First-principles data

1. 4H-SiC (P63mc), Al substituting for Si (site 1 of 2), 1 in 16: LDA (remark: doubtful: it includes the strain energy of another functional's geometry) substitution energy E_sub 1.80 eV
2. zinc-blende SiGe, As substitutional on Ge, dopant: As, 12.5%: PBE unit-cell parameter a 5.620 Å, average distance from the impurity site to the 4 nearest atoms 2.479 Å, lattice volume change on a per-atom basis 0.372 %
3. monoclinic GaIn2B5N8 (Pm): PBEsol V/N 9.2 Å3/atom
4. orthorhombic HfZrNbN3 (Imm2), (010) face, 6.7 Å thin film: PET-MAD-S 1.6 (machine-learned potential) specific surface energy 1.33 J m⁻²